| crystal | space group | case | functional | remark | result |
|---|---|---|---|---|---|
| tetragonal Ba2AuSb | P4/mmm | neutral V_Au, supercell of 32 atoms | vdW-DF2 | - | density of states within about 0.4 eV of the Fermi level 0.401 states/eV per atom |
| rhombohedral Sr2Ca2Pt2Pd | R3m | - | HISS+SOC | - | density of states within about 0.4 eV of the Fermi level 0.270 states/eV per atom; energy of mixing from Ca4Pt2Pd and Sr4Pt2Pd in the R-3m structure 23.71 meV/atom |
| Ta | Im-3m | Cr substituting for Ta, 1 in 32 | PBEsol | - | density of states within about 0.4 eV of the Fermi level 1.251 states/eV per atom |
| tetragonal Mg2Rh5NiB2 | P4/mbm | neutral V_Mg, supercell of 40 atoms | PBEsol | - | density of states within about 0.4 eV of the Fermi level 0.729 states/eV per atom; spin polarisation near the Fermi level -20.24 % |
| hexagonal URuSb | P-62m | Pt_Ru (next to 3 Sb and 6 U), site fraction 1/9 | LDA | - | density of states within about 0.4 eV of the Fermi level 2.094 states/eV per atom; spin polarisation near the Fermi level 66.75 %; net spin moment of the cell 19.55 μB; largest spin moment on one atom 1.873 μB |
| orthorhombic Ti4Al3 | Cmmm | - | AM05 | - | density of states within about 0.4 eV of the Fermi level 0.707 states/eV per atom |
| orthorhombic La5FeAg2 | Pbam | - | PBEsol | - | density of states within about 0.4 eV of the Fermi level 1.167 states/eV per atom |
| tetragonal TaMnIr2 | P4/mmm | - | TM | - | density of states within about 0.4 eV of the Fermi level 0.682 states/eV per atom; spin polarisation near the Fermi level -34.47 %; largest spin moment on one atom 2.131 μB |
| monoclinic CoAlSi | P2_1/m | neutral Co_Si, supercell of 36 atoms | PBEsol | doubtful: the average over energy may be far from the value at the Fermi level itself, and can even change the other way | density of states within about 0.4 eV of the Fermi level 0.498 states/eV per atom |
| Mg7In | P-6m2 | - | LDA | - | density of states within about 0.4 eV of the Fermi level 0.375 states/eV per atom |
| Mn2PtAg | F222 | - | r²SCAN | - | density of states within about 0.4 eV of the Fermi level 0.411 states/eV per atom; spin polarisation near the Fermi level -34.29 %; largest spin moment on one atom 4.226 μB |
| orthorhombic Mg2Pd5Al | Pbam | - | r²SCAN+SOC | - | density of states within about 0.4 eV of the Fermi level 0.223 states/eV per atom |
| rhombohedral Hf2Ti2C3N | R-3m | - | r²SCAN | - | density of states within about 0.4 eV of the Fermi level 0.226 states/eV per atom |
| orthorhombic WMoSiGe3 | Amm2 | - | r²SCAN | - | density of states within about 0.4 eV of the Fermi level 0.179 states/eV per atom |
| monoclinic TiIrAu | C2/m | Ag_Ir, site fraction 1/12 | BLYP | - | density of states within about 0.4 eV of the Fermi level 0.584 states/eV per atom |
| Ag5Cu4 | P-3m1 | neutral N interstitial, 36-atom cell | LDA | - | density of states within about 0.4 eV of the Fermi level 0.282 states/eV per atom |